| Crystal | Symmetry | System | Method | Remark | Result |
|---|---|---|---|---|---|
| nickeline (nickel monoarsenide) | - | at 5 GPa | r²SCAN | - | density of states within about 0.2 eV of the Fermi energy 0.496 states/eV per atom; average Fermi velocity 5.880 10⁵ m/s |
| NbTa3P4 | Pm | +2.4% uniaxial strain along [100] | GGA-PBE | - | density of states within about 0.2 eV of the Fermi energy 0.442 states/eV per atom; total energy per atom referenced to zero strain 3.001 meV/atom; uniaxial stress (+ tensile, − compressive) 1.725 GPa |
| A15 Nb3Os | Pm-3n | - | TPSS | - | density of states within about 0.2 eV of the Fermi energy 0.658 states/eV per atom |
| P$_{2}$O$_{2}$Se | I4/mmm | lattice parameters set to P$_{2}$O$_{2}$S values | r²SCAN | - | density of states within about 0.2 eV of the Fermi energy 0.090 states/eV per atom |
| B2 GaCo | Pm$\bar{3}$m | (001) biaxial strain, ε = -3% | LAK | - | density of states within about 0.2 eV of the Fermi energy 0.527 states/eV per atom; average Fermi velocity 2.992 10⁵ m/s; total energy per atom referenced to zero strain 13.21 meV/atom; mean in-plane stress (negative in compression) -5.359 GPa |
| intermetallic MnFe$_{2}$Pd$_{3}$ | Pmmm | lattice parameters set to MnFe$_{2}$Ni$_{3}$ values | GGA-PBEsol | - | density of states within about 0.2 eV of the Fermi energy 1.055 states/eV per atom; spin polarization P close to the Fermi level 17.22 %; maximum site-projected spin moment 2.325 Bohr magnetons |
| Sc2AlAs3 | P-6m2 | - | GGA-PBE | - | density of states within about 0.2 eV of the Fermi energy 0.194 states/eV per atom |
| ordered CdS$_{0.25}$Te$_{0.75}$ | Pm | - | GGA-PBE | doubtful | density of states within about 0.2 eV of the Fermi energy 0.021 states/eV per atom |
| scandium gold carbide (ScAuC$_{2}$) | P4/nmm | - | GGA-PBE | - | density of states within about 0.2 eV of the Fermi energy 0.341 states/eV per atom |
| chromium tungsten nitride (CrWN$_{2}$) | P$\bar{6}$m2 | (0001) biaxial strain, ε = -1% | GGA-PBEsol | - | density of states within about 0.2 eV of the Fermi energy 0.761 states/eV per atom; average Fermi velocity 3.581 10⁵ m/s; spin polarization P close to the Fermi level 8.25 %; maximum site-projected spin moment 0.198 Bohr magnetons; total energy per atom referenced to zero strain 4.478 meV/atom |
| ordered Ta$_{0.5}$Nb$_{0.5}$C | R$\bar{3}$m | (0001) biaxial strain, ε = +3.6% | PBEsol+SOC | - | density of states within about 0.2 eV of the Fermi energy 0.375 states/eV per atom; average Fermi velocity 6.956 10⁵ m/s |
| orthorhombic SnPd | - | +2% (100) biaxial strain, out-of-plane dimension fixed | LAK | - | density of states within about 0.2 eV of the Fermi energy 0.244 states/eV per atom |
| GeSb$_{2}$S$_{4}$ | - | isolated sheet, lattice parameters set to GeSb$_{2}$Se$_{4}$ values | DFT-LDA | doubtful | density of states within about 0.2 eV of the Fermi energy 0.143 states/eV per atom |
| MgLuIn3Tl3 | P-4m2 | +0.5% biaxial strain in the (001) plane | r²SCAN | - | density of states within about 0.2 eV of the Fermi energy 0.490 states/eV per atom |
| breithauptite (nickel monoantimonide) | - | - | PBEsol+SOC | - | density of states within about 0.2 eV of the Fermi energy 0.525 states/eV per atom; average Fermi velocity 5.859 10⁵ m/s |
| ZrSc$_{2}$As$_{2}$Se$_{2}$ | Pmmm | +2% (001) biaxial strain, out-of-plane dimension fixed | DFT-LDA | - | density of states within about 0.2 eV of the Fermi energy 0.391 states/eV per atom; total energy per atom referenced to zero strain 12.52 meV/atom; mean in-plane stress (negative in compression) 4.616 GPa |
| NiIrCl6 | C2 | -4.5% uniaxial strain along [100] | rev-vdW-DF2 | - | density of states within about 0.2 eV of the Fermi energy 0.635 states/eV per atom; spin polarization P close to the Fermi level 83.88 %; maximum site-projected spin moment 1.011 Bohr magnetons |
| Li3TlTe3 | Pm-3m | - | r²SCAN | - | density of states within about 0.2 eV of the Fermi energy 0.402 states/eV per atom |
| In$_{2}$CO | R$\bar{3}$m | - | DFT-LDA | - | density of states within about 0.2 eV of the Fermi energy 0.197 states/eV per atom; average Fermi velocity 5.037 10⁵ m/s |
| intermetallic Ti$_{2}$WAl$_{5}$ | Pmm2 | (001) biaxial strain, ε = +1% | GGA-PBE | - | density of states within about 0.2 eV of the Fermi energy 0.566 states/eV per atom |
| Zr$_{2}$Sr$_{2}$Se$_{3}$Te$_{3}$ | Amm2 | - | DFT-LDA | - | density of states within about 0.2 eV of the Fermi energy 0.211 states/eV per atom |
| Heusler MnCo$_{2}$Si | - | - | WC | doubtful | density of states within about 0.2 eV of the Fermi energy 0.289 states/eV per atom; spin polarization P close to the Fermi level 97.33 % |
| MoReS2Te2 | - | sheet, +2.4% uniaxial strain along a shortest lattice vector | GGA-PBE | - | density of states within about 0.2 eV of the Fermi energy 0.579 states/eV per atom |
| Ta3WC4 | C2/m | -3% biaxial strain in the (001) plane | GGA-PBEsol | - | density of states within about 0.2 eV of the Fermi energy 0.288 states/eV per atom |